[r2SCAN+rVV10] short-circuited thin-film capacitor of (001)-oriented P4mm KNbO₃ contacted by the NiO₂ planes of two LaNiO₃(001) electrodes, 17 cation planes thick, ending in KO, cubic perovskite LaNiO3 strained to fit the film, abrupt single-domain model, planes counted from the interface that the polarization points away from (remark: not checked against measurements): plane-resolved DOS at E = EF in cation plane no. 7 = 0.0013 per eV per cation, plane-resolved DOS at E = EF in cation plane no. 8 = 0.00023 per eV per cation, plane-resolved DOS at E = EF in cation plane no. 9 = 0.00031 per eV per cation, plane-resolved DOS at E = EF in cation plane no. 10 = 0.00012 per eV per cation, plane-resolved DOS at E = EF in cation plane no. 11 = 4.2e-05 per eV per cation, plane-resolved DOS at E = EF in cation plane no. 12 = 0.00055 per eV per cation